Within r²SCAN shifted to the HSE06 gap, RbLiN<sub>2</sub>H<sub>4</sub>S<sub>2</sub>O<sub>6</sub> (space group #2) is found to have a threshold energy for direct absorption of 1 per micrometer of 7.97 eV, a computed optical absorption onset relative to E<sub>g</sub> of 0.76 eV, a threshold energy for direct absorption of 10 per micrometer of 9.14 eV, an α<sub>dir</sub>(589 nm) of 0.00 per μm and a η<sub>max</sub> of an ideal 0.5 μm thick solar cell (direct transitions only) of 0.0 %.
Within r2SCAN meta-GGA, Sc<sub>6</sub>Ga<sub>2</sub>Sn (space group #71) is found to have a total DOS at the Fermi energy calculated with SOC of 0.84 per eV per atom.
CaIn<sub>2</sub>CrF<sub>6</sub> (space group #59) was studied in r²SCAN+U, where its number of 2p electrons per fluorine atom in filled states equals 5.7 and its centroid of the occupied F 2p PDOS (E<sub>VBM</sub> = 0) equals -5.42 eV.
Within HSE06 hybrid DFT, InHfF<sub>5</sub> (space group #71) is found to have a computed direct band gap of 5.41 eV, a bandgap calculated with spin–orbit coupling (SOC) of 5.11 eV and a computed direct band gap with SOC of 5.38 eV.